Crystal, Space group, System, Functional, Remark, Result, observed
PtCoSi2, P2_1/m, -, SevenNet-l3i5 (machine-learned potential), -, frequency of the lowest Γ-point optical mode (negative values denote imaginary frequencies) 73.52 1/cm, -
KMgSb, P4/nmm, -1% biaxial strain in the (001) plane, LDA, doubtful, frequency of the lowest Γ-point optical mode (negative values denote imaginary frequencies) 76.82 1/cm, -
HfGeO4, P-4m2, -, SevenNet-0 (machine-learned potential), -, frequency of the lowest Γ-point optical mode (negative values denote imaginary frequencies) -128.2 1/cm, -
Sn3S4Se2, P-3m1, -, PBE+D3(BJ), -, frequency of the lowest Γ-point optical mode (negative values denote imaginary frequencies) 23.05 1/cm, -
CSn3O8, R3m, -, SevenNet-l3i5+D3(BJ) (machine-learned potential), -, frequency of the lowest Γ-point optical mode (negative values denote imaginary frequencies) -209.4 1/cm, -
Ga3AsSb2, Imm2, -1.6% uniaxial strain along [100], PBE, -, frequency of the lowest Γ-point optical mode (negative values denote imaginary frequencies) 54.08 1/cm, -
eitelite Na2MgC2O6, -, -, PBE, -, frequency of the lowest Γ-point optical mode (negative values denote imaginary frequencies) 90.64 1/cm; ⟨ε∞⟩ 2.475; isotropically averaged refractive index n(λ → ∞) 1.573; refractive index difference ne − no -0.166, "refractive index = 1.594 (at 589 nm, in the basal plane)"
LiPd, P-6m2, -, PBEsol, -, frequency of the lowest Γ-point optical mode (negative values denote imaginary frequencies) 191.8 1/cm, -
AuMnV2O7, C2, -, PET-OMat-S (machine-learned potential), -, frequency of the lowest Γ-point optical mode (negative values denote imaginary frequencies) 82.45 1/cm, -
CdHgSTe, P3m1, -2% biaxial strain in the (0001) plane, PW91, -, frequency of the lowest Γ-point optical mode (negative values denote imaginary frequencies) 19.93 1/cm, -
MoAg, Cmmm, +2% biaxial strain in the (100) plane, MACE-MPA-0 (machine-learned potential), -, frequency of the lowest Γ-point optical mode (negative values denote imaginary frequencies) 69.88 1/cm, -
SrMg2P2, P-3m1, -, PBE, -, frequency of the lowest Γ-point optical mode (negative values denote imaginary frequencies) 123.4 1/cm; ⟨ε∞⟩ 7.779, -
carbon, -, "two-dimensional (2D) nanosheet, +1.5% uniaxial strain along a shortest lattice vector", GFN1-xTB (tight binding), -, frequency of the lowest Γ-point optical mode (negative values denote imaginary frequencies) 773.5 1/cm, -
SnPbSi6, R3m, -, PBE, -, frequency of the lowest Γ-point optical mode (negative values denote imaginary frequencies) 48.40 1/cm, -
Zn4S2SeTe, Pmm2, -2% biaxial strain in the (010) plane, PBEsol, -, frequency of the lowest Γ-point optical mode (negative values denote imaginary frequencies) 38.10 1/cm, -
Al4AsSb3, P-43m, -, PBE, -, frequency of the lowest Γ-point optical mode (negative values denote imaginary frequencies) 71.27 1/cm, -
YPtSb, F-43m, -2% biaxial strain in the (001) plane, r2SCAN+SOC, -, frequency of the lowest Γ-point optical mode (negative values denote imaginary frequencies) 130.3 1/cm, -
3R-MoSSe, -, -, SevenNet-l3i5+D3(BJ) (machine-learned potential), -, frequency of the lowest Γ-point optical mode (negative values denote imaginary frequencies) 172.3 1/cm, -
ordered In0.5Ga0.5Sb, P3m1, -3% biaxial strain in the (10-10) plane, PBEsol, -, frequency of the lowest Γ-point optical mode (negative values denote imaginary frequencies) 20.68 1/cm, -
MnB2VO6, R-3, -, MACE-MPA-0 (machine-learned potential), -, frequency of the lowest Γ-point optical mode (negative values denote imaginary frequencies) 163.3 1/cm, -
wurtzite aluminum antimonide, -, -1% biaxial strain in the (11-20) plane, PBEsol, -, frequency of the lowest Γ-point optical mode (negative values denote imaginary frequencies) 41.10 1/cm, -
Sr2NbTiO6, I4/m, -, MACE-MPA-0 (machine-learned potential), -, frequency of the lowest Γ-point optical mode (negative values denote imaginary frequencies) -28.28 1/cm, -
BaSrHf2O6, Fm-3m, -, MACE-MPA-0+D3(BJ) (machine-learned potential), -, frequency of the lowest Γ-point optical mode (negative values denote imaginary frequencies) -126.6 1/cm, -
ordered AlSe0.5S0.5, P-6m2, -, PBE+D3(BJ), -, frequency of the lowest Γ-point optical mode (negative values denote imaginary frequencies) 25.83 1/cm; ⟨ε∞⟩ 6.412, -